DFT results

1. a free-standing (-201) film of 6 cation layers cut from β (C2/m) Ga2O3, indexed on a 12.2 × 3.0 × 5.8 Å cell, 2×1 cell, with 1 × (O replaced by 2 F) on each face per 45 Å² cell: r²SCAN+rVV10 (remark: not checked against measurements) d_1,2 (cation layers numbered from the surface, mean of both surfaces) 1.671 Å, d_2,3 (cation layers numbered from the surface, mean of both surfaces) 2.901 Å, d_3,4 (cation layers numbered from the surface, mean of both surfaces) 1.849 Å
2. free-standing (001) slab of nonpolar orthorhombic (Pbcn) ZrO2 with 6 cation layers, reference cell for hkl: 5.0 × 5.6 × 5.2 Å, adsorbate loading per face: 2 H2O per 28 Å²: r²SCAN+rVV10 (remark: not checked against measurements; the Pbcn crystal isn't quite a minimum; it may have no barrier to the lower form; only metastable) d_1,2 (cation layers numbered from the surface, mean of both surfaces) 2.580 Å, d_2,3 (cation layers numbered from the surface, mean of both surfaces) 2.605 Å, d_3,4 (cation layers numbered from the surface, mean of both surfaces) 2.583 Å
3. free-standing (110) slab of nonpolar orthorhombic (Pbcn) HfO2 with 4 cation layers, reference cell for hkl: 4.9 × 5.7 × 5.2 Å, adsorbate loading per face: 2 H2O per 39 Å²: r²SCAN+rVV10 (remark: not checked against measurements) d_1,2 (cation layers numbered from the surface, mean of both surfaces) 3.718 Å, d_2,3 (cation layers numbered from the surface, mean of both surfaces) 3.720 Å
4. freestanding Hf0.5Zr0.5O2 membrane with (101) faces and 5 cation layers, derived from the tetragonal P42/nmc polymorph, uncapped, strained +1.5% along both in-plane axes, Hf and Zr each occupying every other cation plane, face indexed on a 3.6 × 3.6 × 5.2 Å lattice: r²SCAN+rVV10 (remark: not checked against measurements; it may have no barrier to the lower form; only metastable) interlayer separation Δz between cation planes 1 and 2 (plane 1 at the positive polar surface) 2.863 Å, interlayer separation Δz between cation planes 2 and 3 (plane 1 at the positive polar surface) 2.889 Å, interlayer separation Δz between cation planes 3 and 4 (plane 1 at the positive polar surface) 2.894 Å, interlayer separation Δz between cation planes 4 and 5 (plane 1 at the positive polar surface) 2.864 Å
5. free-standing wurtzite (P6_3mc) ZnO(11-20) slab with 10 cation layers, with 1 NH in place of 1 O per face in a 29 Å² surface unit cell: r²SCAN+rVV10 (remark: not checked against measurements) d_1,2 (cation layers numbered from the surface, mean of both surfaces) 1.340 Å, d_2,3 (cation layers numbered from the surface, mean of both surfaces) 1.703 Å, d_3,4 (cation layers numbered from the surface, mean of both surfaces) 1.574 Å, d_4,5 (cation layers numbered from the surface, mean of both surfaces) 1.638 Å, d_5,6 (cation layers numbered from the surface, mean of both surfaces) 1.596 Å
6. free-standing Al2O3(001) (θ parent phase, C2/m, thickness of 8 cation layers), orientation given in the axes of a 11.8 × 2.9 × 5.6 Å cell, both faces clean: r²SCAN+rVV10 (remark: not checked against measurements) d_1,2 (cation layers numbered from the surface, mean of both surfaces) 2.632 Å, d_2,3 (cation layers numbered from the surface, mean of both surfaces) 2.891 Å, d_3,4 (cation layers numbered from the surface, mean of both surfaces) 2.602 Å, d_4,5 (cation layers numbered from the surface, mean of both surfaces) 2.838 Å